{"compound": "Cu2In2SiGeSe8", "space_group": "C2", "method": "DFT (PBEsol)", "mean electron effective mass [m_e]": 0.13}
{"compound": "CaTlI3", "space_group": "P21/m", "method": "rVV10", "mean electron effective mass [m_e]": 0.57}
{"compound": "Hf2SSe3", "space_group": "Pmn2_1", "system": "two-dimensional crystal, 3-layer stack", "method": "mTASK", "mean electron effective mass [m_e]": 0.40}
{"compound": "rubidium rhodium hydride Rb3RhH6", "space_group": "Fm-3m", "method": "r2SCAN meta-GGA", "mean electron effective mass [m_e]": 0.55}
{"compound": "CrPS3Te", "space_group": "C2/m", "method": "r2SCAN+rVV10", "mean electron effective mass [m_e]": 0.61}
{"compound": "AsNO", "space_group": "Cc", "method": "HSE06 hybrid DFT", "mean electron effective mass [m_e]": 0.50}
{"compound": "Al6AsP5", "space_group": "R3", "method": "MS2", "mean electron effective mass [m_e]": 0.33}
{"compound": "Si11Ge", "space_group": "C2", "method": "DFT (PBEsol)", "mean electron effective mass [m_e]": 0.20}
{"compound": "Sr2ScO3Cl", "space_group": "P4/nmm", "method": "r2SCAN meta-GGA", "mean electron effective mass [m_e]": 0.52}
{"compound": "sodium copper carbide NaCuC2", "space_group": "P4/mmm", "method": "PBEsol+D3(BJ)", "mean electron effective mass [m_e]": 0.36}
{"compound": "barium lead fluoride BaPbF6", "space_group": "R-3", "method": "mBEEF", "mean electron effective mass [m_e]": 0.89}
{"compound": "SnGeZrF8", "space_group": "Cm", "method": "r2SCAN+rVV10", "remark": "doubtful", "mean electron effective mass [m_e]": 1.27}
{"compound": "SrGeF6", "space_group": "R-3m", "method": "optB88-vdW", "mean electron effective mass [m_e]": 0.63}
{"compound": "lithium tantalum niobium oxide Li4Ta7Nb5O32", "space_group": "P1", "method": "DFT (PBEsol)", "remark": "doubtful", "mean electron effective mass [m_e]": 2.88}
{"compound": "scandium indium chromium fluoride ScInCrF6", "space_group": "C2", "method": "r2SCAN meta-GGA", "remark": "doubtful", "mean electron effective mass [m_e]": 3.64}
{"compound": "TiP2S6", "space_group": "R3", "method": "EV93", "mean electron effective mass [m_e]": 2.30}
{"compound": "Ga4Se3S", "space_group": "Pmc2_1", "method": "rVV10", "mean electron effective mass [m_e]": 0.10}
{"compound": "AsP5", "space_group": "Cm", "method": "rev-vdW-DF2", "remark": "doubtful: the gap is so narrow that the bands may be inverted", "mean electron effective mass [m_e]": 0.34}
{"compound": "Hf2TiS4Se2", "space_group": "C2/m", "method": "optPBE-vdW", "remark": "doubtful: the gap is so narrow that the bands may be inverted", "mean electron effective mass [m_e]": 0.47}
{"compound": "LiBa2Sr2B3N6", "space_group": "Fmmm", "method": "HSE06 hybrid DFT", "mean electron effective mass [m_e]": 0.39}
{"compound": "Bi4Sb2Se4Te5", "space_group": "Cm", "system": "two-dimensional crystal, 2-layer stack", "method": "DFT-LDA", "mean electron effective mass [m_e]": 0.10}
{"compound": "tin platinum oxide SnPtO4", "space_group": "C2/m", "system": "two-dimensional crystal, 3-layer stack", "method": "rVV10", "mean electron effective mass [m_e]": 1.77}
{"compound": "Mg3HfTi2N6", "space_group": "C2/m", "method": "optB88-vdW", "remark": "doubtful", "mean electron effective mass [m_e]": 0.42}
{"compound": "cadmium manganese bromide CdMn2Br6", "space_group": "P-31m", "system": "two-dimensional crystal, 1-layer slab", "method": "BEEF-vdW", "mean electron effective mass [m_e]": 1.77}
{"compound": "titanium tin platinum sulfide TiSnPtS6", "space_group": "Cm", "method": "rVV10", "remark": "doubtful", "mean electron effective mass [m_e]": 1.50}
{"compound": "BeTlCl3", "space_group": "C2/m", "method": "vdW-DF2", "mean electron effective mass [m_e]": 0.59}
{"compound": "bismuth molybdenum nitride BiMoN3", "space_group": "C2/c", "method": "DFT (PBEsol)", "mean electron effective mass [m_e]": 0.58}
{"compound": "AgCrO3F", "space_group": "C2/m", "system": "sheet, 2 layers", "method": "r2SCAN+D3(BJ)", "mean electron effective mass [m_e]": 2.74}
{"compound": "W3Se2S3Te", "space_group": "Cm", "method": "r2SCAN+D3(BJ)", "remark": "doubtful", "mean electron effective mass [m_e]": 0.52}
{"compound": "Hf4ZrS5Se5", "space_group": "Cm", "method": "r2SCAN+rVV10", "remark": "doubtful", "mean electron effective mass [m_e]": 0.58}
{"compound": "calcium tin bromide CaSn2Br6", "space_group": "C2/m", "method": "r2SCAN-L", "mean electron effective mass [m_e]": 0.56}
{"compound": "2H-WS2", "space_group": "P6_3/mmc", "system": "two-dimensional crystal, 2-layer stack", "method": "rev-vdW-DF2", "mean electron effective mass [m_e]": 0.61}